ScAlN2 (scandium aluminum nitride) (Pmmn, #59), (010) facet, t_film = 6.5 Å
functional: PBEsol
CBM depth below vacuum: 2.89 eV

monoclinic hafnium dioxide(010) slab, t_film = 10.3 Å
functional: PBEsol
surface energy σ: 2.75 J/m2

RhCo (R-3m), (10-10) surface, 5.3 Å film
functional: PET-OMat-S (machine-learned potential)
surface energy σ: 2.23 J/m2

KMgSb (potassium magnesium antimonide) (P6_3mc, #186), arsenic dopant on an antimony site, substitution level 1/8
functional: PBE
theoretical largest spacing between adjacent energy levels near the Fermi level: 0.585 eV
theoretical E_gap (HOMO-LUMO): 0.585 eV

Sn2SSe(100) slab (Pmn2_1, #31), t_film = 8.2 Å
functional: HSE06
theoretical minimum direct band gap: 1.594 eV

InAl3As3Sb (Cm)
functional: HSE06
theoretical Eg: 1.50 eV

CuInF4 (copper indium fluoride) (C2/m, #12), titanium dopant on an indium site, substitution level 1/5
functional: RPBE
remark: doubtful: it includes the strain energy of another functional's geometry
substitution energy E_sub: -3.62 eV

TiZrHf2Sr4O12 (P4/m, #83)
functional: PBEsol
remark: doubtful: the cell and its end members may not have kept one structure
ΔH_mix relative to Sr2HfZrO6 (P4/mbm) and Sr2HfTiO6 (P4/mbm): 5.193 meV/atom

RuNiSi4 (P4/mmm), (101) surface, 9.5 Å film
functional: PBEsol
density of electronic states g(E) within roughly 0.2 eV on either side of the Fermi level: 0.521 states/eV per atom

MoW2S5Se (Cm, #8)
functional: PBE+D3(BJ)
unit cell dimension a: 12.30 Å
b lattice parameter: 3.175 Å
c-axis lattice parameter: 9.540 Å
ρ: 7.327 g/cm³
mean nearest-neighbor separation: 2.416 Å
lattice parameter β (conventional cell): 121.2 deg

Co4Pt3Pd intermetallic (Pmmm, #47), aluminum dopant on a platinum site (site 3 of 3), 8.33% Al doping
functional: PBEsol
unit cell dimension a: 2.637 Å
b lattice parameter: 5.283 Å
c-axis lattice parameter: 7.341 Å
avg. dopant–NN distance (12 neighbors): 2.611 Å
relative change in volume per atom: -0.466 %

ZnHfO3 (zinc hafnium oxide) (R3c, #161)
functional: PBE
mean atomic volume: 11.8 Å3/atom

wurtzite zinc(II) sulfide(11-20) slab, t_film = 7.6 Å
functional: LDA
ionisation energy: 6.41 eV
expt.: ZnS (phase not stated): ionisation energy = 7.5 eV (photothreshold)

Ge5SSeTe3 (Cm, #8)
functional: SevenNet-l3i5 (machine-learned potential)
formation enthalpy: -0.14 eV/atom

TiSSe, neutral S vacancy in a sheet, 36-atom cell
functional: r2SCAN
remark: doubtful
density of electronic states g(E) within roughly 0.4 eV on either side of the Fermi level: 0.273 states/eV per atom
spin polarisation in the vicinity of the Fermi level: 32.81 %
total magnetic moment per cell: 1.731 μ_B

CaHCl (calcium hydride chloride) (P6_3/mmc, #194)
functional: HSE06@PBE
theoretical Eg: 5.05 eV